We ran DFT (r2SCAN) on BaNi4Si4 in I4/m and found that its stiffness coefficient c<sub>11</sub> is 143 GPa, its stiffness coefficient c<sub>12</sub> is 83.4 GPa, its stiffness coefficient c<sub>13</sub> is 110 GPa, its stiffness coefficient c<sub>33</sub> is 195 GPa, its stiffness coefficient c<sub>44</sub> is 48.0 GPa and its stiffness coefficient c<sub>66</sub> is 70.9 GPa.
We ran r2SCAN+U on triclinic BaFe(BO<sub>3</sub>)<sub>2</sub> in P-1 and found that its stiffness coefficient c<sub>11</sub> is 202 GPa, its stiffness coefficient c<sub>12</sub> is 66.6 GPa, its stiffness coefficient c<sub>13</sub> is 67.0 GPa, its stiffness coefficient c<sub>22</sub> is 211 GPa, its stiffness coefficient c<sub>23</sub> is 73.1 GPa and its stiffness coefficient c<sub>33</sub> is 96.4 GPa.
When monoclinic Eu<sub>2</sub>GeSe<sub>4</sub> in P2<sub>1</sub> is calculated with r2SCAN+rVV10, the stiffness coefficient c<sub>44</sub> is 20.6 GPa, the stiffness coefficient c<sub>55</sub> is 25.6 GPa, the stiffness coefficient c<sub>66</sub> is 17.4 GPa, the stiffness coefficient c<sub>15</sub> is -8.7 GPa, the stiffness coefficient c<sub>25</sub> is 1.6 GPa and the stiffness coefficient c<sub>35</sub> is 5.9 GPa.
We ran r2SCAN+U on FeSiO3 in C2/c and found that its stiffness coefficient c<sub>44</sub> is 67.5 GPa, its stiffness coefficient c<sub>55</sub> is 22.9 GPa, its stiffness coefficient c<sub>66</sub> is 37.1 GPa, its stiffness coefficient c<sub>15</sub> is 28.2 GPa, its stiffness coefficient c<sub>25</sub> is 30.3 GPa and its stiffness coefficient c<sub>35</sub> is 51.4 GPa.
We ran DFT (r2SCAN) on monoclinic Hf<sub>2</sub>ZrNi<sub>2</sub>Rh<sub>2</sub>As<sub>4</sub> in Pm and found that its stiffness coefficient c<sub>46</sub> is 2.7 GPa.
When triclinic Ni<sub>3</sub>Pt<sub>2</sub> in P-1 is calculated with DFT (r2SCAN), the stiffness coefficient c<sub>24</sub> is -20.3 GPa, the stiffness coefficient c<sub>25</sub> is -13.2 GPa, the stiffness coefficient c<sub>26</sub> is -19.2 GPa, the stiffness coefficient c<sub>34</sub> is 6.4 GPa, the stiffness coefficient c<sub>35</sub> is 31.2 GPa and the stiffness coefficient c<sub>36</sub> is -9.2 GPa.
When Ag2SnF6 in P21/c is calculated with DFT (r2SCAN), the stiffness coefficient c<sub>46</sub> is 0.2 GPa.
We ran r2SCAN+U on triclinic Zn<sub>2</sub>FeWO<sub>6</sub> in P1 and found that its stiffness coefficient c<sub>11</sub> is 276 GPa, its stiffness coefficient c<sub>12</sub> is 136 GPa, its stiffness coefficient c<sub>13</sub> is 108 GPa, its stiffness coefficient c<sub>22</sub> is 240 GPa, its stiffness coefficient c<sub>23</sub> is 101 GPa and its stiffness coefficient c<sub>33</sub> is 229 GPa.